Computed values

We ran r2SCAN with HSE06 band edges on a tantalum vacancy (VTa) in Ta$_{2}$FePtSn$_{2}$ (space group I$\bar{4}$2d, tetragonal) and found that its (0/2-) defect level above the top of the valence band is 0.38 eV, its (0/2-) defect level below the bottom of the conduction band is 1.02 eV, its (2-/3-) defect level above the top of the valence band is 0.40 eV and its (2-/3-) defect level below the bottom of the conduction band is 1.00 eV.
We ran r2SCAN with HSE06 band edges on Cl on O's site in ilmenite-type ZnSnO3 (space group R-3) and found that its (1+/0) defect level above the top of the valence band is 3.34 eV and its (1+/0) defect level below the bottom of the conduction band is 0.02 eV.